DFT results

hcp copper, under biaxial strain of +1.6% in the (0001) plane, other dimensions fixed | PBEsol | lowest optical-branch frequency at the BZ center (negative for an imaginary mode): 113.4 cm⁻¹
tetragonal Hf2SnBaO6 in P4/mmm, No. 123 | PBEsol | lowest optical-branch frequency at the BZ center (negative for an imaginary mode): -130.6 cm⁻¹
InGa3As2Sb2 in Amm2 | PET-OMat-S (machine-learned potential) | lowest optical-branch frequency at the BZ center (negative for an imaginary mode): 34.40 cm⁻¹
ordered GeS0.5Se0.5, nanosheet, uniaxial ΔL/L0 = +2% along the in-plane direction orthogonal to a shortest lattice vector | CHGNet 0.3.0 (machine-learned potential) (remark: doubtful: it relaxed to a cell whose proportions differ from the given one's by over 8%) | lowest optical-branch frequency at the BZ center (negative for an imaginary mode): 59.82 cm⁻¹
GeBiSbTe4 in I-4m2 | PET-OMat-S (machine-learned potential) | lowest optical-branch frequency at the BZ center (negative for an imaginary mode): -89.13 cm⁻¹
WMoS2Te2 in P-6m2, +1.6% biaxial strain in the (0001) plane | r²SCAN+rVV10 | lowest optical-branch frequency at the BZ center (negative for an imaginary mode): 27.75 cm⁻¹
rhombohedral ordered CdSe0.5Te0.5 in R3m, No. 160, biaxially strained by +2% in the (0001) plane | PET-OMAD-S (machine-learned potential) | lowest optical-branch frequency at the BZ center (negative for an imaginary mode): 29.53 cm⁻¹
tetragonal HfBa2O4 in I4/mmm, No. 139 | MACE-MPA-0 (machine-learned potential) | lowest optical-branch frequency at the BZ center (negative for an imaginary mode): 77.14 cm⁻¹
SnSiO4 in Cmmm, +2.4% biaxial strain in the (010) plane | PBE | lowest optical-branch frequency at the BZ center (negative for an imaginary mode): 170.1 cm⁻¹
C40 molybdenum disilicide, biaxially strained by +1.2% in the (0001) plane | PET-OMAD-S (machine-learned potential) | lowest optical-branch frequency at the BZ center (negative for an imaginary mode): 181.3 cm⁻¹
hexagonal ordered Ba0.5Sr0.5TiS3 in P-6m2, No. 187 | SevenNet-l3i5 (machine-learned potential) | lowest optical-branch frequency at the BZ center (negative for an imaginary mode): -110.6 cm⁻¹
Li2BiNbO6 in Amm2 | SevenNet-0 (machine-learned potential) | lowest optical-branch frequency at the BZ center (negative for an imaginary mode): -66.04 cm⁻¹